O-vacancy defect with SH added, near the a-Al2O3/a-InGaZnO4 heterointerface, 0.6 Å from interface 1 on the amorphous Al2O3 side by HSE06 (remark: one site in one model; the passivant doesn't stay bonded at the defect; the defect moves or rebonds away from this site; includes a wider rearrangement of the stack; its depth differs with its charge; this method missed its lab check) => thermodynamic charge-state transition energy (+5/+3) measured from the valence band top of amorphous InGaZnO4 1.21 eV
Si vacancy with extra H near the interface of a-SiO2 deposited on a-InGaZnO4, 1.8 Å from interface 1 on the amorphous SiO2 side by HISS (remark: one site in one model; one charge is only metastable; the passivant doesn't stay bonded at the defect; the defect moves or rebonds away from this site; includes a wider rearrangement of the stack; an unsure charge correction; the same calculation in HSE06 missed its lab check) => thermodynamic charge-state transition energy (-1/-2) measured from the valence band top of amorphous InGaZnO4 3.67 eV